Calculated properties

With PBE, we obtain for TiVSiGe (Pmmn, no. 59) (superlattice period 1 + 1) a density of states within about 0.4 eV of the Fermi energy of 0.642 states/eV per atom.
With PBEsol, we obtain for BiRuO3 (R3c) (remark: doubtful) a density of states within about 0.4 eV of the Fermi energy of 0.577 states/eV per atom.
With r²SCAN+D3(BJ), we obtain for HfTiSe2TeS (P3m1, no. 156) (superlattice period 2 + 2) (remark: doubtful) a density of states within about 0.4 eV of the Fermi energy of 0.215 states/eV per atom.
Calculations on intermetallic NiPtFe2 (P4/mmm, no. 123) (superlattice period 1 + 1) with LDA (VWN) yield a density of states within about 0.4 eV of the Fermi energy of 0.905 states/eV per atom, a spin polarization around the Fermi energy of -47.17 % and a maximum atom-resolved spin moment of 2.733 μB.
With PBE, we obtain for LaCeCu2Sn2 (P-3m1) (1 + 1 superlattice) (remark: doubtful: the average over energy may be far from the value at the Fermi level itself, and can even change the other way) a density of states within about 0.4 eV of the Fermi energy of 1.205 states/eV per atom and a spin polarization around the Fermi energy of 50.22 %.
With PBEsol, we obtain for intermetallic CuAgIn5Sn (P4mm, no. 99) (superlattice period 2 + 2) a density of states within about 0.4 eV of the Fermi energy of 0.363 states/eV per atom.
With AM05, we obtain for LiNbNCl (P-6m2, no. 187) (remark: doubtful) a density of states within about 0.4 eV of the Fermi energy of 0.433 states/eV per atom.
Calculations on MgVAs2 (magnesium vanadium arsenide) (P6_3/mmc, no. 194) with revPBE yield a density of states within about 0.4 eV of the Fermi energy of 0.381 states/eV per atom, a spin polarization around the Fermi energy of -11.91 % and a maximum atom-resolved spin moment of 0.819 μB.